Simulation summary

Compound & Symmetry & Case & Functional & Remark & Result \\
\hline
amorphous oxide of In and Zn in the atomic ratio 1:3 & - & O atom (bonded to 4 Zn at 1.99 to 2.17 Å), quenched, defect-free, sample ID 5 & r²SCAN & such values missed their lab check; a learned potential made the glass & ¹⁷O QCC (C_Q) -2.76 MHz; η_Q 0.58 \\
bare (-111) surface of monoclinic HfO2 & - & reacted SiMe3F (split into C3H9Si (on O) and F (on Hf)), θ = 0.76 nm⁻² & r²SCAN on r²SCAN+rVV10 geometries & other products may be lower & adsorption-induced vacuum level shift ΔE_vac (relative to the surface without adsorbate) -0.40 eV \\
O vacancy in the near-interface region of the SiO2/4H-SiC stack with polar interfaces, model 3 & - & 0.6 Å into the amorphous SiO2 from interface 2, the C face, (000-1), of 4H-SiC against SiO2, total charge +1, reaction: among the atoms of Si-H-C, a step that breaks C-H and Si-H and forms C-Si and O-H & HSE & one path at one site in one model; a more direct path may be much lower; the products have a lower arrangement; not checked against measurements & activation energy for the reverse reaction, E_a,r 1.10 eV \\
monoclinic Ga2O3 & - & lithium at the gallium position, charge 0, spin 1, on the Ga site with 4 O at a mean 1.84 Å, about C1 symmetry, nucleus: O with 3 Ga at 1.85 to 2.00 Å, 4.93 Å from the atom with the most spin & r²SCAN on HSE06 geometries & - & quadrupolar coupling constant χ of oxygen-17 2.81 MHz; net unpaired spin inside the atomic Voronoi polyhedron 0.156 electrons \\
low quartz (SiO2) & - & silicon-site vacancy next to the hydrogen interstitial, most stable geometry for each charge state & DD-r²SCAN & the supercell may bias an open shell's anisotropy; depends on the cell's size; not checked against measurements & lowest eigenvalue of the elastic dipole tensor in charge state +1, with the Fermi level at the VBM (positive for lattice expansion) -24.6 eV; intermediate principal value of the elastic dipole tensor (positive = expansive) for charge state +1, Fermi level at the VBM 2.9 eV; maximum eigenvalue of the elastic dipole tensor P_ij for q = +1 and E_F = E_VBM (positive = expansive) 14.2 eV \\
the reaction (CH3)2NNH2* → CH3N(CH2)NH2* + H* on Rh(111) precovered with 1.9 acac per nm² & - & 1.57 nm² cell, acac: acetylacetonate & RPBE//rev-vdW-DF2 & the barrier may be too high, as the path starts above the reactants' lowest state; any barrier to entering the layer is left out & transition-state level on the energy profile, with the gas-phase reactant as zero 0.85 eV \\
corundum (Al2O3) & - & rhenium at the aluminum position, charge +1, spin 3/2, about C3 symmetry, nucleus: Al with 6 O at 1.85 to 1.97 Å, 3.3 Å from the atom with the most spin, mean of 3 alike & HSE & - & ²⁷Al nuclear quadrupole coupling constant (NQCC) 1.78 MHz; quadrupolar asymmetry parameter η_Q 0.07; net unpaired spin inside the atomic Voronoi polyhedron 0.005 electrons; PAW-sphere s spin population of the atom 0.002 electrons; PAW-sphere p spin population of the atom 0.002 electrons; d-orbital spin population in the atom's PAW sphere 0.001 electrons \\
amorphous In-Ga-Zn oxide (In:Ga:Zn = 2:1:1) & - & In atom (neighbours O at 2.07, 2.14, 2.16 and 2.20 Å; H at 1.80 Å; nearest metal Ga at 3.03 Å; 1.8 Å from the defect) at an O vacancy holding two H (charge 0; as two H on metals; the missing O was bonded to 3 In; nearest metals In at 1.9 Å, In at 2.1 Å, In at 2.3 Å, In at 3.1 Å and Ga at 3.4 Å) & r²SCAN & such values missed their lab check, which had only other elements; a learned potential made the glass & ¹¹⁵In quadrupole coupling C_Q (eQV_zz/h) -249 MHz; η_Q 0.66 \\
single vanadium adatom on the bare NiSi(010) surface indexed in the Pnma setting with b as the smallest lattice parameter & - & - & rev-vdW-DF2 & the same calculation in r2SCAN+rVV10 missed its lab check on metal adatoms; the adatom is metastable, as it's lower once it enters or rearranges the surface; probably depends on the cell's size; functionals disagree on its spin; the thin slab distorts; the surface is metastable, as it has a lower form & E_ads (vs. isolated atom, negative = bound) -5.228 eV \\
interstitial sulfur impurity just beneath the (110) face of tantalum & - & 1.6 × 10¹⁴ S atoms/cm², most stable position in the 2.15–4.3 Å depth range & rev-vdW-DF2 & - & smallest of the three sulfur vibration frequencies in the rigid-lattice approximation 374 cm⁻¹; second lowest of the three S normal-mode frequencies in a rigid host 379 cm⁻¹; S vib. freq. (fixed host, max. of 3 modes) 547 cm⁻¹ \\
AlTi2N & P63/mmc, #194 & MAX phase, shear on the (0001) plane in the [2-1-10] direction, all other stress components relaxed & r²SCAN & this method missed its lab check & theoretical strength in shear τ_th (first local maximum of the Cauchy stress) 14.5 GPa; normalized ideal shear strength τ_max/G 0.104 \\
shorted MIM capacitor with a wurtzite Al0.86Sc0.14N(0001) dielectric and Ir(111) electrodes & - & thickness 8 cation planes, cation-ordered alloy (zigzag chains of the less abundant cation), fcc-Ir strained in plane to the ferroelectric, atomically sharp interfaces, monodomain & RPBE on r²SCAN+rVV10 geometries & the same calculation in HSE06 missed its lab check & electron barrier height for polarization directed away from the interface 1.98 eV; Φ_n (P pointing toward the interface) 2.28 eV; depth of the valence-band maximum below the electrode Fermi level (P away from the interface) 1.56 eV; Φ_p (P pointing toward the interface) 1.26 eV \\
near-interface indium vacancy at the Al2O3/In0.5Ga0.5As(001) interface with cation termination & - & 9.3 Å into the In0.5Ga0.5As from interface 2, the lower cation-terminated (001) face of In0.5Ga0.5As against Al2O3, at a site bonded to 4 As & HSE & one site in one model; the defect moves or rebonds away from this site; this method missed its lab check & +1/-2 CTL referenced to the VBM of amorphous Al2O3 2.31 eV; E_CBM(a-Al2O3) − ε(+1/-2) 3.13 eV \\
amorphous HfO2 film on amorphous Al2O3 & - & Hf atom (bonded to 6 O at 2.05 to 2.27 Å and 1 F at 2.12 Å; bonded to the added F; 1.5 Å into the amorphous HfO2 from the interface) at an O vacancy with added F (charge +1; 0.1 Å into the amorphous Al2O3 from the interface) in a stack & HSE06 ΔSCF & atoms' shifts narrowly missed their lab check; one small model of the interface; includes a wider rearrangement of the stack; atoms move off their sites; the frozen core made Hf's shifts 21% too large in test molecules & XPS binding-energy shift of Hf 4f from the same atom's defect-free value 0.39 eV \\
polar orthorhombic (Pca21) HfO2 with Y on 6.25% of the cation sites and H on 3.12% of the anion sites & - & stress-free, one quasi-random Hf30Y2O62H2 cell, uniform polarization reversal with oxygen crossing the cation planes, through Pbcm & GGA-PBEsol & not checked against measurements & ΔE_sw (switching barrier) 160.9 meV per formula unit; energy of the switched state relative to the initial state, with the dopant sites unchanged -0.1 meV per formula unit; P_s = ΔP/2 along the c axis 66.6 μC cm⁻² \\
NbAl3 & I4/mmm & D022 structure, in hydrostatic tension & r²SCAN & - & volumetric strain at 12% mean normal strain 40.5 %; volumetric strain at 14% mean normal strain 48.1 %; volumetric strain at 16% mean normal strain 56.1 %; volumetric strain at 18% mean normal strain 64.2 %; volumetric strain at 20% mean normal strain 72.7 % \\